Calculated properties

Task: estimate the DFT (r2SCAN) result for Be16C3N7 (R-3m).
Answer: calculated bandgap 0.0 eV